hydroxylated monoclinic HfO2(-111), with 2.3 terminal OH and 2.3 bridging OH per nm², reaction O-H* + MoCl5 → O-MoCl4* + HCl (first ligand exchange), 1.31 nm² cell by r²SCAN+rVV10 (remark: this method missed its lab check on barriers; a higher saddle may lie on the way; a lower path may exist; no saddle was found; other bonds change too) → reaction barrier referenced to the starting point of the path 1.19 eV
tantalum metal in #229, strained along the (100) plane normal, no lateral cell relaxation by r2SCAN meta-GGA → energy relative to the unstrained structure at 1.2% tensile strain 2.1 meV per atom, energy relative to the unstrained structure at 3% tensile strain 12.8 meV per atom, energy relative to the unstrained structure at 6% tensile strain 49.1 meV per atom, energy relative to the unstrained structure at 9% tensile strain 104.1 meV per atom, energy relative to the unstrained structure at 12% tensile strain 173.6 meV per atom, energy relative to the unstrained structure at 15% tensile strain 255.0 meV per atom
elementary step CCHCHCHC* + * → CHCHCHC* + C* on Rh(111) by rev-vdW-DF2 (remark: not checked against measurements) → ΔEr (each adsorbed species calculated separately) 0.58 eV
elementary step SiI2* → SiI* + I* on the Si-terminated (011) surface of PtSi (axes b < a < c) by rev-vdW-DF2 (remark: not checked against measurements) → ΔEr (each adsorbed species calculated separately) -0.51 eV
S in place of one Mo atom 3.1 Å below the Si-terminated tetragonal MoSi2(112) surface, S relaxes off the site by r²SCAN+rVV10 on rescaled rev-vdW-DF2 geometries (remark: the same calculation in rev-vdW-DF2 missed its lab check on pure metals) → E_f(S_Mo) referenced to H2S(g) − H2(g) and solid Mo 4.39 eV, energy change on moving the impurity to this site from an equivalent site 5.0 Å below the surface -0.93 eV
amorphous form of InGaZnO4, In atom (bonded to 6 O at 2.12 to 2.59 Å), defect-free, melt-quenched sample 7 by r²SCAN with semicore states (remark: such values missed their lab check, which had only other elements; a learned potential made the glass) → C_Q (e²qQ/h) of ¹¹⁵In -210 MHz
bare wurtzite ZnO(10-10), reaction ZnCl2(CH3CN)* + 2 H* (on O) → Zn vacancy holding 2 H + ZnCl2(CH3CN)(g) at a top Zn atom (originally bonded to 3 O), 1.34 nm² cell by RPBE//r²SCAN+rVV10 (remark: not checked against measurements; a state may be metastable) → etch product desorption energy 1.51 eV
unsupported (100) nanosheet of 4 cation layers taken from cubic rock-salt GaN (Fm-3m), bare surfaces by r²SCAN+rVV10 (remark: the same calculation in HSE06 missed its lab check; the k-mesh can miss a band edge) → bulk-referenced ionization potential (average of the two surfaces) 4.78 eV
tungsten silicide in #139, off-center substitutional O at the Si site by r2SCAN meta-GGA (remark: not checked against measurements) → ΔEf relative to the most stable O site (W-rich limit set by E_f = 0 for a native defect) 0.00 eV, ΔEf relative to the most stable O site (Si-rich limit set by E_f = 0 for a native defect) 4.69 eV, relative formation energy of O (most stable site = 0) at chemical potentials midway between the two limits 0.56 eV
TiNi2Cu in #59, in the setting with a < b by PBEsol + Boltzmann transport (remark: the same calculation in r2SCAN missed its lab check) → phonon-limited electrical resistivity along a at 295 K 10.3 uOhm cm, ρb(295 K), phonon-limited 12.0 uOhm cm, c-axis phonon-limited resistivity at 295 K 27.8 uOhm cm, directionally averaged electron-phonon resistivity at 295 K 13.8 uOhm cm
reaction C6H6* → CHCHCHCHCHCH* on Cu(111) by rev-vdW-DF2 (remark: not checked against measurements) → ΔEr (each adsorbed species calculated separately) 1.96 eV
V_O near the a-SiO2/a-InGaZnO4 interface, model 2, 0.5 Å deep in the a-InGaZnO4 layer measured from interface 1, bonded to 1 In, 1 Si and 1 Zn by TASK (remark: one site in one model; the glass itself may hold the carrier; includes a wider rearrangement of the stack; not converged with the cell's size; a lower structure may be missing; the same calculation in HSE06 missed its lab check) → E(+2/0) − EV, with EV of amorphous InGaZnO4 1.97 eV
amorphous indium gallium zinc oxide with an atomic ratio of In:Ga:Zn = 5:1:6, O atom (bonded to 1 In and 3 Zn; 3.33 Å from the defect) at an O vacancy holding one H (charge -1; as H on metal; the missing O was bonded to 1 In, 1 Ga and 1 Zn; nearest metals Ga at 1.6 Å, In at 2.2 Å, Zn at 2.9 Å, In at 3.3 Å and In at 3.5 Å) by r2SCAN meta-GGA (remark: not checked against measurements; a learned potential made the glass; it may ionize in a larger cell; metals trap two of the electrons, and in HSE06 such forms are almost never as stable as charge +1; without the cell's charged background, about 0.2 eV higher per unit of positive charge; with the core hole its sign may differ) → initial-state O 1s core-level shift (CLS) from the mean O binding energy in the defect-free film -0.10 eV, O 1s binding energy shift without final-state effects, relative to the same atom in the absence of the defect -0.18 eV
amorphous indium gallium zinc oxide with an atomic ratio of In:Ga:Zn = 2:2:1, hydroxyl's O at interstitial H (charge +1) by r²SCAN ΔSCF (remark: a learned potential made the glass; some sites include a lasting rearrangement of the glass) → 1σ width of the O 1s core-level shift (CLS) distribution for 32 sites 0.36 eV
AlMe2Cl on the (111) face of bare Cu2O, molecular adsorbate, areal density 0.81 nm⁻² by r²SCAN+rVV10 (remark: not checked against measurements; counts from the monomer, though the vapour can be largely dimers; the surface is metastable, as it has a lower form; at best metastable, as a reacted form is lower in r2SCAN+rVV10) → E_ads (negative for stable adsorption) -2.81 eV
splitting of a free SiF2I molecule into neutral SiF2 and I fragments by ωB97M-V//ωB97X-D3(BJ) (remark: not checked against measurements) → bond strength (BDE, 0 K) 0.92 eV